Al3Si33BC36 [Cm, #8] / r2SCAN / magnetization M 0.00 μB/atom